First-principles data

orthorhombic cobalt nickel silicide CoNi4Si10 (Immm, orthorhombic); r2SCAN; ΔHf: -0.39 eV per atom
hexagonal tantalum tin selenide TaSnSe4 (P-6m2, hexagonal); r2SCAN+rVV10; ΔHf: -0.50 eV per atom
BIn3As4 (Amm2); MACE-MPA-0 (machine-learned potential); ΔHf: 0.03 eV per atom
TiBr3, sheet; PBEsol; ΔHf: -1.40 eV per atom
tetragonal intermetallic MnRuGa2 (P4/mmm, tetragonal); PET-OMat-S (machine-learned potential); ΔHf: -0.19 eV per atom
orthorhombic Hg2ZnSe2Te (Immm, orthorhombic); PBE (remark: doubtful: it includes the strain energy of another functional's geometry); ΔHf: -0.08 eV per atom
cubic tin disulfide (SnS2) (Fd-3m, cubic); PBEsol+SOC (remark: doubtful: it includes the strain energy of another functional's geometry); ΔHf: -0.44 eV per atom [measured: SnS2 (P-3m1): formation enthalpy -40 kcal/mol (298 K)]
rhombohedral thallium arsenic selenide (Tl3AsSe3) (R3m, rhombohedral); rSCAN; ΔHf: -0.38 eV per atom
monoclinic yttrium scandium nitride YScN2 (Cm, monoclinic); PBEsol; ΔHf: -1.93 eV per atom
MgZnSe2 (R-3m); LAK; ΔHf: -0.89 eV per atom
monoclinic Hg4TeSSe2 (Pm, monoclinic); MACE-MPA-0 (machine-learned potential); ΔHf: -0.17 eV per atom
trigonal magnesium cadmium zinc sulfide Mg3CdZn2S6 (P3m1, trigonal); PET-OMat-S (machine-learned potential); ΔHf: -1.07 eV per atom
La2Ag4MgCd (P4/mmm); optB88-vdW; ΔHf: -0.29 eV per atom
triclinic LaMnCuIr2As12 (P-1, triclinic); SevenNet-0 (machine-learned potential); ΔHf: -0.43 eV per atom
trigonal lead tin selenide Pb2SnSe3 (P-3m1, trigonal); SevenNet-0 (machine-learned potential); ΔHf: -0.53 eV per atom
InGa2P2As (P3m1); r2SCAN; ΔHf: -0.40 eV per atom
Tl3ZnCl5 (I4/mcm); PBE (remark: doubtful: it includes the strain energy of another functional's geometry); ΔHf: -1.09 eV per atom
monoclinic intermetallic EuNi2Au4 (C2/c, monoclinic); PBE+U; ΔHf: -0.24 eV per atom
monoclinic platinum diphosphide (PtP2) (C2/c, monoclinic); PBE; ΔHf: -0.59 eV per atom
Rh2CuAl2 (P3m1); PBE (remark: doubtful: it includes the strain energy of another functional's geometry); ΔHf: -0.49 eV per atom
hexagonal titanium carbide (TiC) (P6_3/mmc, hexagonal); PBEsol; ΔHf: -0.33 eV per atom [measured: TiC (NaCl type, Fm-3m): formation enthalpy -184.1 kJ/mol (298 K)]
tetragonal magnesium zinc telluride Mg2ZnTe3 (I-4m2, tetragonal); PBEsol; ΔHf: -0.67 eV per atom
orthorhombic intermetallic TiWAl2Ru2 (Imm2, orthorhombic); MACE-MPA-0 (machine-learned potential); ΔHf: -0.29 eV per atom
Ag3Ga3S2Se4, sheet; PBEsol; ΔHf: -0.27 eV per atom
CoCu2 (Fm-3m); SevenNet-0 (machine-learned potential); ΔHf: 0.57 eV per atom
trigonal Sn2CGe (P3m1, trigonal); PBE+D3 (remark: doubtful: it includes the strain energy of another functional's geometry); ΔHf: 0.67 eV per atom
orthorhombic ordered PbS0.5Se0.5 (Pmm2, orthorhombic); PBE; ΔHf: -0.54 eV per atom
tetragonal ditantalum silicide (Ta2Si) (I4/mcm, tetragonal); PBEsol (remark: doubtful: it includes the strain energy of another functional's geometry); ΔHf: -0.59 eV per atom [measured: formation enthalpy -29.3 kcal/mol (298 K)]
trigonal magnesium zinc oxide MgZn5O6 (P3m1, trigonal); revPBE+D3(BJ); ΔHf: -1.56 eV per atom
trigonal ordered MgS0.5Se0.5 (P3m1, trigonal); MS2 (remark: doubtful: it includes the strain energy of another functional's geometry); ΔHf: -1.45 eV per atom
hexagonal ScNbN2I2 (P-6m2, hexagonal); PBEsol; ΔHf: -0.62 eV per atom
TaMo3N4 (P-3m1); PBE; ΔHf: -0.54 eV per atom